La-Pt-Au compound LaPt$_2$Au$_2$ in Immm
functional: DFT-r2SCAN
remark: doubtful: the cell and its end members may not have kept one structure
excess enthalpy over a mechanical mixture of I4/mmm LaAu$_4$ and I4/mmm LaPt$_4$: -37.82 meV/atom